We ran r2SCAN shifted to the HSE06 gap on Na3U2VSe6 (space group C2/m) and found that its refractive index in the long-wavelength limit is 2.89, its electronic contribution to the dielectric constant is 8.36, its index of refraction at 589 nm is 2.41, its long-wavelength refractive-index anisotropy is 1.101, its birefringence at 589 nm is 0.723 and its photon energy at which the direct absorption coefficient reaches 1 μm⁻¹ is 0.93 eV. When Tl3Ac2UTe6 (space group C2/m) is calculated with r2SCAN+rVV10 shifted to the HSE06 gap, the refractive index in the long-wavelength limit is 2.77, the electronic contribution to the dielectric constant is 7.69, the index of refraction at 589 nm is 2.96, the long-wavelength refractive-index anisotropy is 0.072, the birefringence at 589 nm is 0.073 and the photon energy at which the direct absorption coefficient reaches 1 μm⁻¹ is 1.78 eV. When Cs4CePm3S8 (space group R-3m) is calculated with r2SCAN+rVV10 shifted to the HSE06 gap, the refractive index in the long-wavelength limit is 2.02, the electronic contribution to the dielectric constant is 4.08, the index of refraction at 589 nm is 2.07, the long-wavelength refractive-index anisotropy is 0.061, the birefringence at 589 nm is 0.070 and the photon energy at which the direct absorption coefficient reaches 1 μm⁻¹ is 4.98 eV. When CsBa2PuO5 (space group Immm) is calculated with r2SCAN shifted to the HSE06 gap, the refractive index in the long-wavelength limit is 1.94, the electronic contribution to the dielectric constant is 3.77, the index of refraction at 589 nm is 1.99, the long-wavelength refractive-index anisotropy is 0.098, the birefringence at 589 nm is 0.106 and the V-number is 27. When antifluorite K2Te is calculated with r2SCAN+rVV10 shifted to the HSE06 gap, the refractive index in the long-wavelength limit is 1.87, the electronic contribution to the dielectric constant is 3.51, the index of refraction at 589 nm is 1.99, the V-number is 9.3, the photon energy at which the direct absorption coefficient reaches 1 μm⁻¹ is 3.06 eV and the calculated excess of the optical onset over the energy gap is 0.06 eV. When C18H12ClN2O2Rh (space group P-1) is calculated with r2SCAN+rVV10 shifted to the HSE06 gap, the refractive index in the long-wavelength limit is 2.00, the electronic contribution to the dielectric constant is 4.02, the index of refraction at 589 nm is 2.22, the long-wavelength refractive-index anisotropy is 0.630, the birefringence at 589 nm is 0.989 and the photon energy at which the direct absorption coefficient reaches 1 μm⁻¹ is 2.72 eV. When Ca4DyO(BO3)3 (space group Cm) is calculated with r2SCAN shifted to the HSE06 gap, the refractive index in the long-wavelength limit is 1.71, the electronic contribution to the dielectric constant is 2.93, the index of refraction at 589 nm is 1.73, the long-wavelength refractive-index anisotropy is 0.030, the birefringence at 589 nm is 0.031 and the V-number is 59. When C7H7BrO (space group P21) is calculated with r2SCAN+rVV10 shifted to the HSE06 gap, the refractive index in the long-wavelength limit is 1.77, the electronic contribution to the dielectric constant is 3.14, the index of refraction at 589 nm is 1.81, the long-wavelength refractive-index anisotropy is 0.066, the birefringence at 589 nm is 0.071 and the V-number is 25. When Ba(O2)3 (space group C2/c) is calculated with r2SCAN shifted to the HSE06 gap, the refractive index in the long-wavelength limit is 2.73, the electronic contribution to the dielectric constant is 7.43, the index of refraction at 589 nm is 1.18, the long-wavelength refractive-index anisotropy is 1.707, the birefringence at 589 nm is 0.563 and the photon energy at which the direct absorption coefficient reaches 1 μm⁻¹ is 0.67 eV. When Pb4MgTi2WO12 (space group I4/mmm) is calculated with r2SCAN shifted to the HSE06 gap, the refractive index in the long-wavelength limit is 2.49, the electronic contribution to the dielectric constant is 6.21, the index of refraction at 589 nm is 2.60, the long-wavelength refractive-index anisotropy is 0.012, the birefringence at 589 nm is 0.018 and the V-number is 18. When BaCu4TiO(PO4)4 (space group P42_12) is calculated with r2SCAN shifted to the HSE06 gap, the refractive index in the long-wavelength limit is 1.77, the electronic contribution to the dielectric constant is 3.13, the index of refraction at 589 nm is 1.80, the long-wavelength refractive-index anisotropy is 0.009, the birefringence at 589 nm is 0.004 and the V-number is 34. When BiAuIn4Se8 (space group R3m) is calculated with r2SCAN+rVV10 shifted to the HSE06 gap, the refractive index in the long-wavelength limit is 3.52, the electronic contribution to the dielectric constant is 12.4, the index of refraction at 589 nm is 3.61, the long-wavelength refractive-index anisotropy is 0.161, the birefringence at 589 nm is 0.060 and the photon energy at which the direct absorption coefficient reaches 1 μm⁻¹ is 0.57 eV. When Ra2CrTaO6 (space group Fm-3m) is calculated with r2SCAN+U shifted to the HSE06 gap, the refractive index in the long-wavelength limit is 2.15, the electronic contribution to the dielectric constant is 4.60, the index of refraction at 589 nm is 2.20, the V-number is 32, the photon energy at which the direct absorption coefficient reaches 1 μm⁻¹ is 4.51 eV and the calculated excess of the optical onset over the energy gap is 0.39 eV. We ran r2SCAN+rVV10 shifted to the HSE06 gap on Sr2SiTe2S2 (space group P2_1/m) and found that its refractive index in the long-wavelength limit is 2.46, its electronic contribution to the dielectric constant is 6.07, its index of refraction at 589 nm is 2.65, its long-wavelength refractive-index anisotropy is 0.211, its birefringence at 589 nm is 0.313 and its photon energy at which the direct absorption coefficient reaches 1 μm⁻¹ is 2.84 eV. We ran r2SCAN+rVV10 shifted to the HSE06 gap on Tl(NH3)2F (space group C2/c) and found that its refractive index in the long-wavelength limit is 1.76, its electronic contribution to the dielectric constant is 3.11, its index of refraction at 589 nm is 1.81, its long-wavelength refractive-index anisotropy is 0.093, its birefringence at 589 nm is 0.109 and its V-number is 23. When AgCuS (space group Cmcm) is calculated with r2SCAN shifted to the HSE06 gap, the refractive index in the long-wavelength limit is 2.97, the electronic contribution to the dielectric constant is 8.85, the index of refraction at 589 nm is 3.24, the long-wavelength refractive-index anisotropy is 0.289, the birefringence at 589 nm is 0.708 and the photon energy at which the direct absorption coefficient reaches 1 μm⁻¹ is 1.31 eV. When NaFeO3 (space group R-3) is calculated with r2SCAN+U shifted to the HSE06 gap, the refractive index in the long-wavelength limit is 2.63, the electronic contribution to the dielectric constant is 6.91, the index of refraction at 589 nm is 3.06, the long-wavelength refractive-index anisotropy is 0.413, the birefringence at 589 nm is 0.640 and the photon energy at which the direct absorption coefficient reaches 1 μm⁻¹ is 2.73 eV. We ran r2SCAN+U shifted to the HSE06 gap on NaMnVO4 (space group Pnma) and found that its refractive index in the long-wavelength limit is 2.04, its electronic contribution to the dielectric constant is 4.15, its index of refraction at 589 nm is 2.12, its long-wavelength refractive-index anisotropy is 0.057, its birefringence at 589 nm is 0.067 and its V-number is 15. When MgFeRhO4 (space group P4_122) is calculated with r2SCAN+U shifted to the HSE06 gap, the refractive index in the long-wavelength limit is 2.33, the electronic contribution to the dielectric constant is 5.45, the index of refraction at 589 nm is 2.51, the long-wavelength refractive-index anisotropy is 0.001, the birefringence at 589 nm is 0.012 and the photon energy at which the direct absorption coefficient reaches 1 μm⁻¹ is 2.77 eV. When C16H14N4O6 (space group C2/c) is calculated with r2SCAN+rVV10 shifted to the HSE06 gap, the refractive index in the long-wavelength limit is 1.84, the electronic contribution to the dielectric constant is 3.39, the index of refraction at 589 nm is 1.95, the long-wavelength refractive-index anisotropy is 0.495, the birefringence at 589 nm is 0.646 and the photon energy at which the direct absorption coefficient reaches 1 μm⁻¹ is 2.41 eV. We ran r2SCAN+rVV10 shifted to the HSE06 gap on Na2PbBr4 (space group Cmmm) and found that its refractive index in the long-wavelength limit is 1.94, its electronic contribution to the dielectric constant is 3.77, its index of refraction at 589 nm is 2.01, its long-wavelength refractive-index anisotropy is 0.017, its birefringence at 589 nm is 0.019 and its V-number is 19. We ran r2SCAN+rVV10 shifted to the HSE06 gap on NaTlIn2Br4 (space group P2/m) and found that its refractive index in the long-wavelength limit is 2.23, its electronic contribution to the dielectric constant is 4.97, its index of refraction at 589 nm is 2.47, its long-wavelength refractive-index anisotropy is 0.031, its birefringence at 589 nm is 0.029 and its photon energy at which the direct absorption coefficient reaches 1 μm⁻¹ is 2.01 eV. When NaGdSe2 (space group R-3m) is calculated with r2SCAN+rVV10 shifted to the HSE06 gap, the refractive index in the long-wavelength limit is 2.40, the electronic contribution to the dielectric constant is 5.75, the index of refraction at 589 nm is 2.57, the long-wavelength refractive-index anisotropy is 0.141, the birefringence at 589 nm is 0.199 and the photon energy at which the direct absorption coefficient reaches 1 μm⁻¹ is 3.04 eV. We ran r2SCAN shifted to the HSE06 gap on In2O(AsO4) (space group P-1) and found that its refractive index in the long-wavelength limit is 2.05, its electronic contribution to the dielectric constant is 4.21, its index of refraction at 589 nm is 2.16, its long-wavelength refractive-index anisotropy is 0.188, its birefringence at 589 nm is 0.306 and its V-number is 11.